First-principles data

YSnSe (P4/nmm)
functional: r²SCAN+rVV10
volume: 25.1 Å³/atom

As1 Ga1 Y2 (#63)
functional: r2SCAN
reflectance (450 nm): 40 %
reflectance (550 nm): 39 %
reflectance (633 nm): 40 %
reflectance (650 nm): 40 %

Au1 Mg2 Y1 (#216)
functional: r2SCAN
electrons per atom (filled shells, Y 4d): 2.9
band centre from the Fermi level (filled shells, Y 4d): -1.67 eV
electrons per atom (filled shells, Au 5d): 9.6
band centre from the Fermi level (filled shells, Au 5d): -4.68 eV

Au5 La5 Rh2 (#12)
functional: r2SCAN
field gradient Vzz (Rh): -12.8 ×10²¹ V/m²
field gradient's asymmetry (Rh): 0.72

Ag6 Ga2 La1 (#123)
functional: r2SCAN
remark: metallic, and in good metals electrons carry most of the heat
bulk over shear modulus: 3.47
longitudinal sound speed: 3.74 km/s
transverse sound speed: 1.71 km/s
mean sound speed: 1.92 km/s
Debye temperature: 213 K
minimum lattice thermal conductivity: 0.55 W/(m K)

La1 N4 Ta2 (#63)
functional: r2SCAN
states at the Fermi level: 0.18 per eV per atom

La3 Pd1 Pt3 (#44)
functional: r2SCAN
resistivity times mean free path along worst axis: 20.6 ×10⁻¹⁶ Ω m²

Ag1 Ba1 Ca1 Zn1 (#216)
functional: r2SCAN
states at the Fermi level: 0.85 per eV per atom